formula, symmetry, case, method, remark, defect formation energy [eV]
BaMnIrAs2, "I-4m2, tetragonal", "neutral barium monovacancy, 25-atom cell, from the pure elements", PET-OMat-S (machine-learned potential), not the ground state, 2.10
C3Se2Cl4, "P21/m, monoclinic", "neutral selenium monovacancy, 36-atom cell, from the pure elements", r2SCAN+D3(BJ), -, 1.97
PdNb2S6, C2/m, "neutral S vacancy (site 1 of 3), 27-atom cell, from the pure elements", SevenNet-0 (machine-learned potential), doubtful: it includes the strain energy of another functional's geometry, 1.44
ordered SnSe1.5Te0.5, "Pm, monoclinic", "neutral tellurium antisite on the tin site (next to 5 Se and 1 Te), 24-atom cell, from the pure elements", r2SCAN+D3(BJ), -, 1.20
AgCuHgGeTe4, "I-4, tetragonal", "neutral silver monovacancy, 32-atom cell, from the pure elements", GGA-PBEsol, -, 0.40
AsTe2, "P21, monoclinic", "neutral arsenic monovacancy (site 1 of 2), 36-atom cell, As-rich", DFT-LDA, doubtful: it includes the strain energy of another functional's geometry, 1.07
Sr2Zn4AlGe3, "P-4m2, tetragonal", "neutral aluminum antisite on the zinc site (site 1 of 3), 30-atom cell, from the pure elements", PET-OMAD-S (machine-learned potential), -, 0.05
AuAg5Te8, "I-4, tetragonal", "neutral silver monovacancy (next to 4 Te), 28-atom cell, from the pure elements", r²SCAN, -, 0.42
RhCoAl2, Fm-3m, "neutral Rh-on-Al antisite, 32-atom cell, from the pure elements", MACE-MPA-0 (machine-learned potential), -, 2.36
Ta3W, "R-3m, rhombohedral", "neutral hydrogen at an interstitial site, 32-atom cell, W-rich", r²SCAN, -, -0.25
Mg4CuGa, "C2/c, monoclinic", "neutral copper antisite on the gallium site, 24-atom cell, from the pure elements", HSE, doubtful: it includes the strain energy of another functional's geometry, 0.29
Ca6ZrSe8, "Fm-3m, cubic", "neutral native calcium interstitial, 30-atom cell, from the pure elements", r²SCAN, -, -1.79
FeIr3Zn2, "Cmmm, orthorhombic", "neutral zinc antisite on the iron site, 36-atom cell, from the pure elements", GGA-PBEsol, -, -0.19
Sn5Si2Ge7, "R3m, rhombohedral", "neutral germanium monovacancy (site 2 of 7), 42-atom cell, from the pure elements", PET-OMat-S (machine-learned potential), doubtful: a label or description may not fit the structure that was computed, 0.02
InAl5P2Sb4, P1, "neutral P vacancy (next to 3 Al and 1 In), 36-atom cell, from the pure elements", MACE-MPA-0 (machine-learned potential), -, 2.22
MnFe2PtNi12, "I4/mmm, tetragonal", "neutral platinum antisite on the iron site, 32-atom cell, from the pure elements", r²SCAN, -, 0.29